{"compound": "interstitial C near the interface of SiO2 on 4H-SiC(11-20)", "system": "0.9 Å into the amorphous SiO2 from interface 1, bonded to 1 C + 1 O at charge +2, bonded to 1 O at charge -2", "method": "HSE06", "remark": "one site in one model; one charge is only metastable; includes a wider rearrangement of the stack; the defect moves or rebonds away from this site; this method missed its lab check; includes rebonding", "vertical (+1 → 0) level relative to the valence band maximum of 4H-SiC [eV]": 1.30, "structural relaxation energy after vertical charging, q = +1 to q = 0 [eV]": 1.39, "configuration-coordinate difference ΔQ between the +1 and 0 charge states [amu^½ Å]": 14.8}